Computed values

r2SCAN run on LiTlNpF6 [P-31c] finished: nearest-neighbour bond length d(Li–F) = 2.06 Å, nearest-neighbour bond length d(Np–F) = 2.17 Å, nearest-neighbour bond length d(Tl–F) = 2.80 Å